Calculated properties

La3TiAl2O9 (P4/mmm)
functional: WC
net magnetic moment μ: 0.05 Bohr magnetons per atom

ReWS4, two-dimensional crystal, isotropic in-plane strain of +2%
functional: DFT-PBE
D(E) averaged from about 0.2 eV below to about 0.2 eV above E_F: 0.551 states/eV per atom
energy relative to the unstrained structure: 6.133 meV/atom
average in-plane stress σ_2D (+ tensile, − compressive): 1.489 N/m

MoFeNi2P2 (Amm2)
functional: SevenNet-0 (machine-learned potential)
lowest zone-centre optic mode frequency (negative when imaginary): -88.32 cm^-1

orthorhombic Ga2In2P3Sb (Amm2)
functional: DFT-HSE06
remark: doubtful: the step to a band edge, which was taken from another method's bands, may not hold here
calculated energy gap: 0.00 eV

ordered PtS0.5Se1.5, two-dimensional crystal
functional: DFT-r2SCAN
remark: doubtful
hole eff. mass (directional harmonic avg.): 2.546 mₑ

monoclinic ordered Zr0.5Ti0.5Si (P2_1/m), (100) biaxial strain, ε = +1%
functional: DFT-PBEsol
maximum first-shell Zr–neighbour separation r_max: 2.838 Å
strain along the (100) plane normal: -0.510 %

monoclinic Ga8PdNa (C2/m)
functional: DFT-PBEsol
formation energy: -0.16 eV atom⁻¹

rhombohedral AuNaBr2 (R-3m), in the AgAuBr2 lattice
functional: DFT-PBEsol
calculated direct band gap: 0.991 eV

Al3P2As (P3m1)
functional: PBE0@PBE
calculated direct band gap: 3.836 eV

rhombohedral FeLaCa2O6 (R-3)
functional: PW91+U
calculated energy gap: 0.88 eV

monoclinic ZnSc2SiO6 (P2_1/c), under +0.75% shear between [100] and [010]
functional: HSEsol
calculated direct band gap: 6.281 eV

monoclinic Pt3PdGe4 (Pm), in the Ni3PdGe4 lattice
functional: DFT-r2SCAN
D(E) averaged from about 0.2 eV below to about 0.2 eV above E_F: 0.226 states/eV per atom

defect chalcopyrite zinc gallium selenide
functional: PBE+D3(BJ)
conduction-band effective mass: 0.14 mₑ

tetragonal ordered Zr0.5Ti0.5O2 (P-4m2)
functional: SevenNet-0 (machine-learned potential)
cell volume per atom: 10.9 Å³ per atom

trigonal CdZn2Ca3S3Se3 (P31m)
functional: DFT-r2SCAN
cell volume per atom: 27.9 Å³ per atom

monoclinic Zn2GeSiN4 (P2_1)
functional: DFT (LDA)
cell volume per atom: 10.5 Å³ per atom